First-principles data

| formula | space group | system | method | remark | result | observed |
|---|---|---|---|---|---|---|
| Ag4HgGe2S7 | No. 9 | - | r2SCAN | - | heat of formation -0.30 eV per atom | - |
| PdGaF7 | Cmcm | - | r2SCAN+rVV10 | - | heat of formation -2.01 eV per atom | - |
| FeGaO3 | R-3 | - | r2SCAN+U+rVV10 | with a line 89% as strong at 318 cm⁻¹ | phonon frequency with the largest IR intensity 451 1/cm | - |
| Al2GeTe2 | No. 156 | - | r2SCAN+rVV10 | - | bulk modulus 29 GPa | - |
| Pt2GaGe | No. 11 | - | r2SCAN | - | magnetization M 0.00 μB/atom | - |
| (112) TaWB2 surface | No. 12 | - | r2SCAN | on (112), next to B, Ta and W | N2 dissociated-state energy with the fragments next to each other (r2SCAN meta-GGA) -2.03 eV | - |
| (0001) ordered Ga0.5Al0.5GeTe0.25Se0.75 surface | No. 160 | against: TiO2 | HSE06, as a correction to r2SCAN | from the mean of two unlike faces | E_vac − E_VBM (HSE06) 4.87 eV; electron affinity χ calculated with HSE06 3.73 eV | - |
| Na7HgIn9Se18 | No. 149 | - | r2SCAN+rVV10 | - | volume 24.0 Å3/atom | - |
| Nb2SnB2 | Immm | - | r2SCAN | - | heat of formation -0.57 eV per atom | - |
| NiZn3 | No. 139 | - | r2SCAN | - | modulus of rigidity (G) 37 GPa; elastic modulus 101 GPa | - |
| (112) NbMoN3 surface | No. 63 | - | PBEsol | - | vacuum work function 3.78 eV | - |
| NaLi2Ti8Ga7Al2 | No. 129 | - | r2SCAN+rVV10 | - | area-averaged γ of the equilibrium crystal shape (ECS) 0.51 J m-2; dominant facet family's share of the equilibrium crystal shape (ECS) area 78 %; particle flatness (Wulff model) 6.6; elongation of the Wulff shape 1; ECS sphericity 0.54; formation energy E_f of 5 nm NPs -0.323 eV per atom | - |
| Bi6Cu2ThO8I2Cl6 | I4/mmm | - | HSE06+D3 | - | heat of formation -1.49 eV per atom | - |
| (100) ordered Hf5Ta0.5Nb0.5Si10As2 surface | No. 2 | - | the study of adsorption in HSE06 (starting from r2SCAN's structures) | - | H adsorption energy (HSE06) -0.20 eV; HSE06 adsorption energy of OH 0.46 eV; ΔE_ads(H) − ΔE_ads(OH) (HSE06) -0.66 eV | - |
| La7RhTi7NbSb8O48 | No. 143 | - | r2SCAN | - | theoretical band gap 1.14 eV | - |
| Cd3I5 | No. 12 | - | r2SCAN+rVV10 | - | volume 37.4 Å3/atom | - |
| ThTe2 | No. 62 | - | r2SCAN+D4 | - | crystallographic density Dx 8.53 g/cm3; formation energy with respect to competing phases -44 meV atom⁻¹ | - |
| (10-11) Ge3Te5 surface | No. 164 | - | r2SCAN | - | E_surf 0.03 J m-2 | - |
| NiZr2Te2 | No. 164 | - | LDA | - | heat of formation -0.47 eV per atom | - |
| (100) rock-salt HfC surface | - | - | PBEsol | - | E_surf 1.95 J m-2 | HfC (phase not stated): mean surface energy = 1.825 J/m² (1773 K, multiphase equilibrium) |
| Cu2ZnSnS4 | No. 82 | - | HSE06 | - | theoretical minimum direct band gap 1.31 eV; theoretical electronic band gap Eg with SOC included 1.31 eV | - |
| ScAl | P4 | - | r2SCAN | - | volume 19.3 Å3/atom | - |
| (2-1-13) AlCrO3 surface | No. 148 | - | r2SCAN | - | E_surf 2.05 J m-2 | - |
| CsTi2W8Si20N40 | No. 6 | - | r2SCAN | - | modulus of rigidity (G) 44 GPa; elastic modulus 110 GPa | - |